{"compound": "bare Mo(110)", "system": "reaction MoOCl4 → MoOCl3* + Cl* at a full inhibitor layer of butylphosphonic acid (bound by BuPO3H2 → PC4H10O3* + ½ H2; 5.9 per nm²), 1.54 nm² cell", "method": "r2SCAN+rVV10", "remark": "not checked against measurements; from a constrained structure, not a true saddle; the adsorbed precursor is ionized, so this holds only at about one per cell", "ETS − EIS, with the adsorbed state as initial state (IS) [eV]": 7.02}
{"compound": "amorphous SiO2 with 4.1 Si-CH3 groups/nm²", "system": "reaction RuO4 → RuO4 (which only trades O with the surface, and is left with no bond to it), 1.45 nm² cell", "method": "rev-vdW-DF2//r2SCAN+rVV10", "remark": "r2SCAN+rVV10 missed its lab check on barriers; a lower path may exist; a lower, reacted state exists; may include the release of crowding strain; one patch of a glass that a learned potential made; the saddle may be that of another motion; the slab may have a lower form", "ETS − EIS, with the adsorbed state as initial state (IS) [eV]": 2.42}
{"compound": "hydroxylated monoclinic-phase HfO2 (-111), OH site density 2.3 per nm² terminal plus 2.3 per nm² bridging", "system": "reaction O-Hf(NEt2)3* + H2O → O-Hf(NEt2)2(OH)* + HNEt2 (co-reactant's ligand exchange; following O-H* + Hf(NEt2)4 → O-Hf(NEt2)3* + HNEt2; the grafted Hf is bonded to two O of the surface), 1.31 nm² cell", "method": "RPBE//r2SCAN+rVV10", "remark": "r2SCAN+rVV10 missed its lab check on barriers; a higher saddle may lie on the way; the barrier may be largely the molecule's release from another site", "surface reaction barrier from the adsorbed reactant, E_act [eV]": 1.52, "ΔE‡ measured from the infinitely separated reactants [eV]": 1.02, "reverse activation barrier measured from the adsorbed final state [eV]": 1.10}
{"compound": "fluorinated wurtzite ZnO (10-10) surface with an F coverage of 11.9 nm⁻²", "system": "ligand transfer F* + Hhfac → hfac* + HF, which hands hfac to a top Zn atom (originally bonded to 4 F and 1 O), 1.34 nm² cell", "method": "ωB97M-V//r2SCAN+rVV10", "remark": "r2SCAN+rVV10 missed its lab check on barriers; a lower path may exist; the saddle may be that of another motion; the surface is metastable, as it has a lower form; this method's largest rise lies between other states", "forward activation barrier starting from the adsorbed reactant [eV]": 0.39, "relative energy of the transition state, with the separated reactants as zero [eV]": -0.54, "reverse reaction barrier with the products still adsorbed [eV]": 0.12, "overall activation barrier including product desorption (maximum energy increase from any state to a subsequent one) [eV]": 0.55}